Compound & Space group & System & Functional & Remark & Formation energy [eV per atom] \\
\hline
chalcopyrite AgInS2 & I-42d & - & LDA & - & -0.55 \\
orthorhombic NiCoB$_2$ & Amm2 & - & SevenNet-l3i5 (machine-learned potential) & - & -0.31 \\
monoclinic GaSc$_2$N$_3$ & C2/m & - & LDA & doubtful: it includes the strain energy of another functional's geometry & -1.67 \\
monoclinic ordered Sn$_{0.25}$Ge$_{0.75}$Se & Pm & - & LAK & doubtful: it includes the strain energy of another functional's geometry & -0.16 \\
trigonal Nb$_4$CN$_3$ & P3m1 & P3m1 ordering, 25% unlike pairs & PET-OMat-S (machine-learned potential) & - & -0.81 \\
In5NAs4 & Cm & - & PBE & - & -0.09 \\
monoclinic Mo$_2$VLu & P2/m & - & SevenNet-l3i5 (machine-learned potential) & - & 0.27 \\
rhombohedral ordered Mg$_{0.5}$Hg$_{0.5}$S & R3m & - & SevenNet-l3i5 (machine-learned potential) & - & -0.75 \\